Computed values

α-cristobalite SiO2(101) with 4.9 single silanols per nm², band of the bend of SeH bonded to Hf (mixed with the torsion of OH bonded to Si; one mode per cell) at the reacting site after the step O-HfCl3* + H2Se → O-HfCl2(SeH)* + HCl (earlier: HfCl4 binds at O-H and loses Cl as HCl), 1.6 nm² cell by HSE06-D3(BJ) (remark: such values missed their lab check in r2SCAN+rVV10; the product may have lower forms; less sure, as it couples to atoms that were held) => harmonic frequency ω 561 cm-1
zincblende gallium(III) arsenide, defect pair of the H interstitial and antisite As on the Ga sublattice, charge -1, C3v symmetry, local vibrational mode: the highest of 2, mainly a stretch of As-H by r²SCAN => harmonic frequency ω 1870 cm-1, harmonic frequency calculated in the 64-atom host supercell with one k-point 1878 cm-1, harmonic vibrational frequency of the deuterated defect (H → D) 1330 cm-1
bare ruthenium (0001) substrate, band of the C-C stretch of CH3 bonded to C (2 modes per cell) at the reacting site after the step ZnEt2 → ZnEt* + Et*, cell area 1.0 nm² by rev-vdW-DF2 (remark: such values missed their lab check in r2SCAN+rVV10; the product may have lower forms) => mean harmonic wavenumber weighted by IR intensity 973 cm-1
(0001) surface of β-Si₃N₄ bearing 6.0 NH₂ and 6.0 NH per square nanometer, band of the rock of NH2 bonded to Si (mixed with the twist of NH2 bonded to Hf and Si; the higher in wavenumber of 2 such; one mode per cell) at the reacting site after the step N-H* + N-Hf(NH2)3* → (N)2Hf(NH2)2* + NH3 (earlier: HfCl4 binds at N-H and loses Cl as HCl, then NH3 replaces the grafted group's Cl with NH2, releasing HCl (three times)), cell area 1.5 nm² by rev-vdW-DF2 (remark: such values missed their lab check in r2SCAN+rVV10; the product may have lower forms) => harmonic frequency ω 938 cm-1
Si(001)-(2×1):H surface (termination intact outside the sites involved), band of the symmetric Ge-H stretch of GeH3 bonded to Sn (one mode per cell) at the reacting site after the step Ge2H6(g) → GeH3* + GeH3* (at the two atoms of one dimer (bare Si and bare Sn)), cell area 2.4 nm² by r2SCAN+rVV10 (remark: the product may have lower forms) => harmonic frequency ω 2123 cm-1, anharmonic vibrational frequency in the Morse approximation 2046 cm-1, harmonic frequency with H replaced by D 1505 cm-1
Ir(111), with a quarter layer of O in fcc hollows (2×2), band of the C-C stretch of CH bonded to two C and Ru (mixed with the bend of CH bonded to two C and Ru; the 2nd highest in wavenumber of 4 such; 5 modes per cell) at the reacting site after the step Ru(EtCp)2 → C14H17Ru* + H* (Ru(EtCp)2 dissociates at a C-H bond of an ethyl's CH3), 1.0 nm² cell by r2SCAN+rVV10 (remark: such values missed their lab check in r2SCAN+rVV10; the product may have lower forms) => mean harmonic wavenumber weighted by IR intensity 1401 cm-1, harmonic frequency with H replaced by D 1325 cm-1
bare monoclinic HfO₂ (1̄11) slab, band of the Mo-O stretch of O bonded to Mo (one mode per cell) at the reacting site after the step MoF6 → MoF5* + F*, cell area 1.3 nm² by GGA-PBEsol (remark: such values missed their lab check in r2SCAN+rVV10; other bonds also changed, which the equation doesn't show; the product may have lower forms) => harmonic frequency ω 1040 cm-1
bare molybdenum (110) substrate, band of the bend of NH bonded to three Mo (2 modes per cell) at the reacting site after the step NH2* → NH* + H* (earlier: NH2 is adsorbed alone), cell area 1.1 nm² by rev-vdW-DF2 (remark: such values missed their lab check in r2SCAN+rVV10; the product may have lower forms) => mean harmonic wavenumber weighted by IR intensity 654 cm-1
sapphire (aluminum oxide), defect pair of a N dopant on an O site and a Ga dopant on an Al site, charge +4, C1 symmetry, local vibrational mode: the highest of 2 by HSE06 at r2SCAN's lattice (remark: its lab check passed, but had no case like this) => harmonic frequency ω 1139 cm-1
wurtzite AlN in P63mc, B on Al's site next to Ca on Al's site, charge -1, Cs symmetry, local vibrational mode: the highest of 3, mainly a stretch of N-B by r²SCAN => harmonic frequency ω 1110 cm-1, harmonic vibrational frequency with the defect's ¹¹B replaced by ¹⁰B 1143 cm-1, harmonic LVM frequency for ¹⁵N instead of ¹⁴N at one nitrogen located 1.45 Å from the defect boron 1097 cm-1
amorphous InGaZnO4 with 6.9 OH per nm², band of the C-C stretch of CH3 bonded to C (mixed with the rock of CH3 bonded to C; the higher in wavenumber of 2 such; one mode per cell) at the reacting site after the step O-AlMe(OiPr)* + H2O → O-Al(OH)(OiPr)* + CH4 (earlier: AlMe2(OiPr) monomer binds at O-H and loses Me as CH4), 1.2 nm² cell by rev-vdW-DF2 (remark: such values missed their lab check in r2SCAN+rVV10; one small patch, and a learned potential made the glass; the product may have lower forms) => harmonic frequency ω 1130 cm-1
hexagonal lanthana, defect pair of the H interstitial and the H interstitial, charge 0, C2h symmetry, local vibrational mode: the highest of 4, mainly a stretch of H-H by HSE06 at r2SCAN's lattice => harmonic frequency ω 4258 cm-1